At the r2SCAN+rVV10 level, a freestanding (100)-oriented Hf₀.₅Zr₀.₅O₂ thin film 6 cation layers thick, cut from the ferroelectric orthorhombic Pca2_1 phase ([001] polar axis, Hf and Zr on alternating atomic planes, H₂O adsorbed on both surfaces at 2 per 26 Å² each) (remark: not checked against measurements) shows a change from the bulk in the spacing between cation layers 3 and 4 (counted from the polarization's positive face) of 0.2 %, a change from the bulk in the spacing between cation layers 4 and 5 (counted from the polarization's positive face) of 0.2 % and a change from the bulk in the spacing between cation layers 5 and 6 (counted from the polarization's positive face) of 0.9 %.